Si(111) with a full layer of H, one on each top Si atom, etch step (*Si)SiBr3 + Br(g) → *Si• + SiBr4(g) (Br• breaking the last Si-Si back bond; once the site has reacted with 2 HBr), 1.15 nm² slab cell | r2SCAN+rVV10 (remark: not checked against measurements; the path was followed in a higher electronic state) | desorption energy of the gaseous reaction product 0.37 eV
wurtzite-type Al0.67Sc0.33N(0001) capacitor with Ir-terminated IrAl(001) electrodes at zero bias, 8 cation planes thick, ordered alloy with zigzag chains of the rarer cation, CsCl-type IrAl strained to fit the film, abrupt single-domain model, polarized from bottom to top, with one N moved from the film's outermost layer into the electrode at the top interface, one per 83 Å², neutral cell, planes counted from the interface that the polarization points away from | r2SCAN+rVV10 (remark: not checked against measurements; the electrode is strained by up to 5.7%) | out-of-plane polar shift between the cation and anion sublattices at cation layer 7 0.48 Å | out-of-plane polar shift between the cation and anion sublattices at cation layer 8 0.62 Å
the reaction CH3OH* → CH2OH* + H* on Ru(10-15) precovered with 1.2 dmbd per nm², 1.69 nm² cell, dmbd: 2,3-dimethylbutadiene | r2SCAN+rVV10//rev-vdW-DF2 (remark: not checked against measurements) | surface reaction energy ΔE, each adsorbate in its own cell -0.62 eV
diffusion of the pair of substitutional P and a vacancy on Al sites along the Σ5 (310)[001] symmetric tilt grain boundary in CsCl-type IrAl | RPBE (remark: not checked against measurements) | E_seg relative to the same defect in bulk IrAl (negative = bound) -1.50 eV
elementary step CH3N(CH3)CH2CHN(CH3)CH3* + * → CH3N(CH3)CH2CH* + N(CH3)2* on Al-terminated NiAl(100) | harmonic transition-state theory on optB88-vdW//rev-vdW-DF2 (remark: the same calculation in rev-vdW-DF2 missed its lab check on barriers) | log10 of the forward rate constant in s⁻¹ at 200 °C 7.3 | log10 of the forward rate constant in s⁻¹ at 300 °C 8.5 | log10 of the forward rate constant in s⁻¹ at 400 °C 9.3 | 300 °C reverse rate constant per site at unit coverages, log10(k/s⁻¹) -6.1
Hf0.5Zr0.5O2 (polar orthorhombic Pca2₁) doped with Ba on 6.25% of the cation sublattice and charge-balanced by vacancies on 3.12% of O sites, (111) film under -2% biaxial strain, one quasirandom Hf15Zr15Ba2O62 supercell, lowest of the unconstrained polarization-reversal paths found, 32 f.u. reversed | PBEsol (remark: not checked against measurements; the path passes a structure below both polar states) | ferroelectric switching barrier 14.5 meV per formula unit
the reaction Al(CH3)Cl* → AlCl* + CH3* on Al-terminated Ni2Al3(10-11) | RPBE//rev-vdW-DF2 (remark: this method puts whole depositions too far uphill) | surface reaction energy ΔE, each adsorbate in its own cell -0.53 eV
Pt/ML-WS2 (single adatom) at 1.5% biaxial tension | rev-vdW-DF2 (remark: the same calculation in r2SCAN+rVV10 missed its lab check on barriers) | activation energy for adatom hopping along the easiest direction 0.578 eV
2H-WSe2 (P63/mmc) with Te on 1% of the Se sites (3.2×10²⁰ cm⁻³), bulk layered crystal, periodic array of neutral dopants, at the undoped r2SCAN+rVV10 lattice, site symmetry 3m | r2SCAN+rVV10 (remark: not checked against measurements) | average first-shell distance around tellurium 2.702 Å | displacement of the Te atom from its ideal lattice site 0.22 Å | avg. NN bond length of the replaced host atom (undoped) 2.533 Å
a-InGaZnO (In:Ga:Zn = 1:1:2), O atom (bonded to 2 In and 1 Zn; 3.41 Å from the defect) at an O vacancy holding two H (charge +2; as one H on metal and a hydroxyl; the missing O was bonded to 2 In and 2 Zn; nearest metals Zn at 1.9 Å, In at 2.2 Å, In at 2.5 Å, Zn at 2.6 Å and Ga at 3.3 Å) | HSE06 on r2SCAN geometries (remark: such values missed their lab check; a learned potential made the glass) | oxygen-17 quadrupolar coupling C_Q 4.39 MHz
Ta in Im-3m, S_i at the ⟨100⟩ edge dislocation, b = ⟨100⟩, ξ ∥ ⟨011⟩, (011) glide plane, defect repeated periodically every 9.3 Å along the line | r2SCAN on PBEsol geometries (remark: this method missed its lab check) | defect–dislocation interaction energy, with attraction counted as positive 2.73 eV
w-AlN, Ca–Ga defect pair (Ca_Al–Ga_Al), charge +1, spin 1, about C1 symmetry, nucleus: Al with 4 N at 1.85 to 1.91 Å, 3.93 Å from the atom with the most spin | HSE06 (remark: the isotropic part lacks core polarization) | a_iso(²⁷Al) -14.0 MHz | ²⁷Al anisotropic hyperfine constant b (A∥ = a + 2b) 0.41 MHz
fluorinated m-HfO2(-111) with 18.3 F/nm², reaction Hf* + THF(g) → Hf(THF)* at a top Hf atom (originally bonded to 6 F; already out on the surface, 6.3 Å from its lattice site), 1.31 nm² supercell with the surface rebuilt | RPBE//r2SCAN+rVV10 (remark: not checked against measurements; a state may be metastable; the surface has many rebuilt forms, and lower ones may exist; the surface is metastable, as it has a lower form) | ligand uptake energy (negative = exothermic) 0.03 eV
a-InZnO (In:Zn = 1:5), Zn atom (bonded to 4 O; 2.66 Å from the defect) at interstitial H (charge +1; as a hydroxyl; nearest metals Zn at 2.2 Å, Zn at 2.3 Å, Zn at 2.4 Å, Zn at 2.5 Å and Zn at 2.6 Å) | LAK on r2SCAN geometries (remark: such values missed their lab check; a learned potential made the glass; the sign means little, as η is near 1) | ⁶⁷Zn C_Q 20.1 MHz
SiI3CH3–TiSi2(131) adsorption system (Strukturbericht C54 substrate, Si/Ti termination, Miller indices in the a < b < c setting) | r2SCAN+rVV10//rev-vdW-DF2 (remark: the same calculation in rev-vdW-DF2 missed its lab check; an adsorbate has partly split; some starts fell apart, so it may be short-lived) | ΔE_ads (negative for stable adsorption) -2.62 eV | E_f (vs. CH4(g), SiH4(g), HI(g), H2(g)) -4.65 eV
NbSi2 (niobium silicide) in P6222, Sb diffusion via vacancies, Si sublattice, paired with V_Si, rich limits at the elemental references or the onset of spontaneous vacancy formation, other compounds not considered | optB86b-vdW on r2SCAN geometries (remark: the same calculation in r2SCAN missed its lab check; diffusion in real samples may be far faster) | Nb-rich activation energy for diffusion via equilibrium vacancies 2.10 eV | Si-rich activation energy for diffusion via equilibrium vacancies 2.90 eV